Computed values

Q: What does GAM give for neutral Y on the Al site (5-fold site) in Al₆Y in P4/nbm, #125 (28-atom cell, Al-rich growth conditions) (remark: doubtful: it includes the strain energy of another functional's geometry)?
A: The formation energy E_f is -2.65 eV.

Q: What does PET-MAD-S 1.6 (machine-learned potential) give for neutral interstitial B in RuLa₂Si in R3m, #160 (supercell size: 28 atoms, reference: pure elements)?
A: The formation energy E_f is 0.75 eV.

Task: estimate the PBEsol+D3(BJ) result for the neutral P vacancy (site 4 of 8) in ordered Ga₀.₈₇₅Al₀.₁₂₅P in Cm, #8 (supercell size: 32 atoms, reference: pure elements) (remark: doubtful: it includes the strain energy of another functional's geometry).
Answer: formation energy E_f 2.48 eV

Q: What does r²SCAN+rVV10 give for neutral Ba on the Ga site (11-fold site) in Ga₆Ni₄Ba in P6̄m2, #187 (supercell size: 33 atoms, reference: pure elements)?
A: The formation energy E_f is 2.80 eV.

Q: What does SevenNet-0 (machine-learned potential) give for a neutral H interstitial in Hf2Zr2TaS10 in P-3m1 (45-atom cell, from the pure elements) (remark: doubtful: it includes the strain energy of another functional's geometry)?
A: The formation energy E_f is 0.48 eV.

Q: What does HSE give for the neutral Rb vacancy (site 1 of 2) in ThCaRb₂Se₄ in P2/m, #10 (supercell size: 32 atoms, reference: pure elements) (remark: doubtful: it includes the strain energy of another functional's geometry)?
A: The formation energy E_f is 3.60 eV.

Q: What does GGA-PBEsol give for the neutral N vacancy (next to 2 Hf and 4 Zr) in ZrHfCN in P4mm, #99 (supercell size: 48 atoms, reference: pure elements)?
A: The formation energy E_f is 3.55 eV.

Task: estimate the SevenNet-0 (machine-learned potential) result for neutral Al on the Pt site (next to 1 Al, 2 Ge, 4 Pt and 4 Sc) in AlPt₄Sc₂Ge in Amm2, #38 (supercell size: 24 atoms, reference: pure elements).
Answer: formation energy E_f 0.11 eV